Calculated properties

Crystal  Case  Method  Shortest distance from the molecule's C to the surface's Cu [Å]  Elevation of the precursor's Ru above the highest non-hydrogen atom of the undisturbed layer [Å]  net Bader charge of the adsorbed molecule [e]
Cu(111) (clean surface)  bis(ethylcyclopentadienyl)ruthenium adsorbed on a full inhibitor layer of iodoethane (bound by EtI → C2H5* + I*; 2.7 per nm²), less one molecule per cell,, 1.48 nm² surface unit cell  r2SCAN+rVV10  2.59  1.9  0.01